DFT results

With DFT (r2SCAN), we obtain for the bismuth-carbon pair (Bi_Ge–C_Ge) in Ge (germanium) (at the measured lattice, charge -1, C3v symmetry, local vibrational mode: the highest of 2, 2-fold degenerate) (remark: the structure may be metastable in r2SCAN; may depend on the cell's size and k-points) a harmonic wavenumber of 587 cm-1 and a harmonic wavenumber (¹³C in place of ¹²C at the defect's C) of 565 cm-1.
With rev-vdW-DF2, we obtain for the band of the C-C stretch of CH3 bonded to C (mixed with the rock of CH2 bonded to C and Ru; the higher in wavenumber of 2 such; one mode per cell) at the reacting site after the step Ru(dmbd)(CO)3 → Ru(dmbd)(CO)2* + CO* (dmbd = 2,3-dimethylbutadiene) on bare Mo(110) surface (cell area 1.1 nm²) (remark: such values missed their lab check in r2SCAN+rVV10; the product may have lower forms) a harmonic wavenumber of 892 cm-1.
With DFT (r2SCAN), we obtain for O on S's site next to Ti on Mo's site in 2H-MoS2 (space group P63/mmc) (2H polytype, at the measured lattice, charge -2, Cs symmetry, local vibrational mode: the highest of 3) a harmonic wavenumber of 551 cm-1 and a harmonic wavenumber (¹⁸O in place of ¹⁶O at the defect's O) of 526 cm-1.
Calculations on N on O's site next to Na on Zn's site in wurtzite ZnO (space group P63mc) (charge +2, C1 symmetry, local vibrational mode: the highest of 2, mainly a stretch of O-N) with PBEsol at r²SCAN's lattice (remark: its lab check passed, but had no case like this) yield a harmonic wavenumber of 1419 cm-1.
With PBEsol at r²SCAN's lattice, we obtain for the vacancy-hydrogen pair (Va_O–H_i) in quartz-type germanium oxide (charge +1, C1 symmetry, local vibrational mode: the highest of 4, mainly a stretch of O-H) (remark: rough, as the stretch pulls hard on its neighbours) a harmonic wavenumber of 2861 cm-1.
Calculations on the band of the O-H stretch of OH bonded to Si (one mode per cell) at the reacting site before the step Ta-O-H* + HfCl4 → Ta-O-HfCl3* + HCl (earlier: TaCl5 binds at O-H and loses Cl as HCl, then H2O replaces the grafted group's Cl with OH, releasing HCl (four times)) on Q³ α-cristobalite SiO2(101) surface (4.9 SiOH nm⁻²) (cell area 1.6 nm²) with rev-vdW-DF2 (remark: such values missed their lab check in r2SCAN+rVV10) yield a harmonic wavenumber of 3634 cm-1.
With PBEsol at r²SCAN's lattice, we obtain for Ti on In's site next to interstitial O in bixbyite In2O3 (space group Ia-3) (charge +1, C1 symmetry, local vibrational mode: the only one, mainly a stretch of O-O) (remark: its lab check passed, but had no case like this) a harmonic wavenumber of 918 cm-1.
Calculations on Si on As's site next to a vacancy of As in zinc-blende GaAs (space group F-43m) (charge 0, C1 symmetry, local vibrational mode: the 2nd highest of 3) with PBEsol at r²SCAN's lattice yield a harmonic wavenumber (64-site cell, one k-point) of 383 cm-1.
Calculations on the band of the N-H stretch of hydrogen-bonded NH2 bonded to Si (the higher in wavenumber of 2 such; one mode per cell) at the reacting site before the step N-Hf(NH2)(NMe2)2* + NH3 → N-Hf(NH2)2(NMe2)* + HNMe2 (earlier: Hf(NMe2)4 binds at N-H and loses NMe2 as HNMe2, then NH3 replaces the grafted group's NMe2 with NH2, releasing HNMe2) on (0001) face of beta-Si3N4 carrying 6.0 NH2 sites and 6.0 NH sites per nm² (cell area 1.5 nm²) with rev-vdW-DF2 (remark: such values missed their lab check in r2SCAN+rVV10) yield a harmonic wavenumber of 3450 cm-1.
With HSE06 at r²SCAN's lattice, we obtain for the aluminum-beryllium pair (Al_Ga–Be_i) in GaN (gallium mononitride) (charge +2, Cs symmetry, local vibrational mode: the 2nd highest of 10 found about its light atoms) (remark: further local modes may be missing) a harmonic wavenumber of 842 cm-1.
With RPBE at r²SCAN's lattice, we obtain for the niobium-silicon pair (Nb_Zr–Si_Zr) in baddeleyite (zirconium oxide) (charge +1, C1 symmetry, local vibrational mode: the 2nd highest of 2, mainly a stretch of O-Si) (remark: its lab check passed, but had no case like this) a harmonic wavenumber of 844 cm-1.
Calculations on the nitrogen self-interstitial (N_i) in cubic BN (boron nitride) (space group No. 216) (charge 0, D2 but nearly D2d symmetry, local vibrational mode: the 2nd highest of 2) with DFT (r2SCAN) (remark: may lie within the host's longitudinal optical band) yield a harmonic wavenumber of 1372 cm-1 and a harmonic wavenumber (¹⁵N in place of ¹⁴N at the defect's N) of 1353 cm-1.
With DFT (r2SCAN), we obtain for B on Si's site next to a vacancy of O in HfSiO4 (space group I41/amd) (charge 0, Cs symmetry, local vibrational mode: the highest of 2) (remark: its lab check passed, but had no case like this) a harmonic wavenumber of 1223 cm-1, a harmonic wavenumber (¹⁰B in place of ¹¹B at the defect's B) of 1265 cm-1 and a harmonic wavenumber (¹⁸O in place of ¹⁶O at an O 1.39 Å from the defect's B) of 1215 cm-1.
With DFT-PBEsol, we obtain for the band of the Ga-O stretch of O bonded to Al and Ga (mixed with the Al-O stretch of O bonded to Al and Ga; one mode per cell) at the reacting site after the step AlMe2* → AlMe* + Me* (earlier: AlMe3 monomer dissociates at its bond to Me) on clean a-InGaZnO4 (cell area 1.2 nm²) (remark: such values missed their lab check in r2SCAN+rVV10; one small patch, and a learned potential made the glass; the product may have lower forms) a harmonic wavenumber of 515 cm-1.
With r²SCAN+rVV10, we obtain for the band of the O-H stretch of OH bonded to Hf and La (one mode per cell) at the reacting site after the step O-H* + O-HfCl3* → (O)2HfCl2* + HCl (earlier: HfCl4 binds at O-H and loses Cl as HCl) on hydroxylated hexagonal La2O3(0001) surface with 10.0 OH/nm² (cell area 1.2 nm²) (remark: such values missed their lab check in r2SCAN+rVV10; one of several forms of this termination; the product may have lower forms) a harmonic wavenumber of 3804 cm-1, an anharmonic wavenumber (Morse estimate) of 3618 cm-1 and a harmonic wavenumber with D in place of H of 2769 cm-1.
With RPBE at r²SCAN's lattice, we obtain for the nitrogen-nitrogen pair (N_i–N_i) in AlN (aluminium nitride) (charge -1, C1 symmetry, local vibrational mode: the 3rd highest of 3 found about its light atoms) (remark: the defect has a further local mode, which wasn't calculated) a harmonic wavenumber of 967 cm-1.
With DFT (r2SCAN), we obtain for the phosphorus self-interstitial (P_i) in GaP (gallium monophosphide) (charge 0, Cs symmetry, local vibrational mode: the 3rd highest of 3 found about its light atoms, mostly of atoms other than the defect's P, in a phonon gap) (remark: its lab check passed, but had no case like this) a harmonic wavenumber of 299 cm-1 and a harmonic wavenumber (64-site cell, one k-point) of 302 cm-1.
Calculations on the band of the Si-H stretch of SiH bonded to Ge and two Si (one mode per cell) beside the reacting site before the step Si2H6(g) → Si2H5* + H* (at two bonded surface atoms (bare Si and bare Ge)) on otherwise H-covered Si(110) (1.3 nm² cell) with rev-vdW-DF2 yield a harmonic wavenumber of 2050 cm-1.
Calculations on interstitial O next to interstitial O in HfO2 (space group Pca21) (charge 0, at a 3-fold site of O, C1 symmetry, local vibrational mode: the 2nd highest of 2, mainly a stretch of O-O) with PBEsol at r²SCAN's lattice (remark: its lab check passed, but had no case like this) yield a harmonic wavenumber of 894 cm-1.
With RPBE at r²SCAN's lattice, we obtain for the silicon-hydrogen pair (Si_Al–H_i) in AlAs (aluminium arsenide) (charge 0, C3v symmetry, local vibrational mode: the highest of 2, mainly a stretch of Si-H) a harmonic wavenumber (64-site cell, one k-point) of 1708 cm-1.
With DFT (r2SCAN), we obtain for C on Si's site next to Si on C's site in 4H-SiC (space group P63mc) (4H polytype, charge +1, Cs symmetry, local vibrational mode: the 5th highest of 5, mostly of atoms other than the defect's C and Si, in a phonon gap) (remark: its lab check passed, but had no case like this) a harmonic wavenumber of 685 cm-1 and a harmonic wavenumber (³⁰Si in place of ²⁸Si at the defect's Si) of 684 cm-1.
Calculations on the band of the torsion of CH3 bonded to C (the lower in wavenumber of 2 such; one mode per cell) at the reacting site after the step SiH3(NiPr2) → SiH3* + NiPr2* on bare Ru(0001) surface (cell area 1.0 nm²) with DFT-PBEsol (remark: such values missed their lab check in r2SCAN+rVV10; the product may have lower forms) yield a harmonic wavenumber of 293 cm-1.
Calculations on the band of the bend of OH bonded to three Ti (4 modes per cell) at the reacting site after the step O-H* + MoO2Cl2 → O-MoO2Cl* + HCl on TiN(111), with a full layer of O in the places of the next N, and H on one O in three (0.9 nm² cell) with DFT-PBEsol (remark: such values missed their lab check in r2SCAN+rVV10; an idealized termination; the product may have lower forms) yield a harmonic wavenumber (intensity-weighted mean) of 809 cm-1.
Calculations on the band of the symmetric Co-C stretch of CH bonded to two C and Co (one mode per cell) at the reacting site after the step CoCp(CO)2 → Co(C5H5)(CO)* + CO* on bare Ir(111) (1.0 nm² cell) with r²SCAN+rVV10 (remark: such values missed their lab check in r2SCAN+rVV10; the product may have lower forms) yield a harmonic wavenumber of 431 cm-1 and a harmonic wavenumber with D in place of H of 423 cm-1.